{"formula": "beta-Ge3N4", "sg": "#176", "xc": "HSE06", "theoretical VBM–CBM gap [eV]": 3.70}